formula & space group & theory & elastic constant C44 [GPa] & Voigt-Reuss-Hill Poisson ratio ν_VRH & hardness (Vickers, empirical estimate) [GPa] \\
\hline
In3Ga2AlP6 & P3m1 & PET-MAD-S 1.6 (machine-learned potential) & 33.69 & 0.273 & 5.729 \\